Calculated properties

With revPBE, we obtain for orthorhombic Co1 O5 Sr1 Y2 (Immm, No. 71) (nonmagnetic calculation) (remark: doubtful) a density of states within about 0.4 eV of the Fermi level of 0.403 states/eV per atom.
With PBE, we obtain for orthorhombic TiNiSi (Pnma, No. 62) (pressurized to 9 GPa) a density of states within about 0.4 eV of the Fermi level of 0.515 states/eV per atom.
With PBE, we obtain for CrO2 (Pnma) (no spin) a density of states within about 0.4 eV of the Fermi level of 0.845 states/eV per atom.
With rSCAN, we obtain for Ruddlesden–Popper Sr₃V₂O₇ a density of states within about 0.4 eV of the Fermi level of 0.306 states/eV per atom.